Task: estimate the r2SCAN+U+rVV10 result for CuZn₂Cl₆ (space group #15).
Answer: energy above the convex hull 50 meV per atom and density 3.20 g/cm³

Task: estimate the r²SCAN result for LaNi₃Ir₂ (space group #191).
Answer: total DOS at the Fermi energy calculated with SOC 0.75 per eV per atom and cohesive energy E_c including the spin-orbit interaction 5.46 eV atom⁻¹

Task: estimate the HSE result for Tl₃AgMg₂F₉ (space group #12).
Answer: calculated min. direct gap 1.49 eV and calculated electronic band gap E_g with SOC included 1.48 eV

Q: What does r²SCAN give for ordered Hf₀.₇₅Ti₀.₂₅P (space group #156)?
A: The V/N is 17.4 Å3/atom.

Task: estimate the r2SCAN+rVV10 result for ScPSe3S (space group P-1).
Answer: elastic tensor component C44 7.2 GPa, elastic tensor component C55 9.2 GPa, elastic tensor component C66 22.6 GPa, elastic tensor component C14 2.1 GPa, elastic tensor component C15 -5.5 GPa and elastic tensor component C16 -15.4 GPa

Task: estimate the r²SCAN result for ScW₂ (space group #194).
Answer: nearest-neighbour W–W distance 2.65 Å and shortest Sc–W bond length 3.10 Å

Q: What does r²SCAN give for ScMg₄Pd₅ (space group #123)?
A: The Sc-site V_zz is 1.22 ×10²¹ V/m², the quadrupole asymmetry parameter for scandium is 0.00, the Sc quadrupolar coupling magnitude is 6.48 MHz and the maximum scandium nuclear quadrupole resonance (NQR) frequency is 1.39 MHz.

Task: estimate the r²SCAN result for Hf₃NiAl₂N (space group #227).
Answer: Bader volume averaged over Hf sites 14.7 Å3, Bader volume averaged over Ni sites 22.9 Å3, Bader volume averaged over Al sites 13.1 Å3 and Bader volume averaged over N sites 11.5 Å3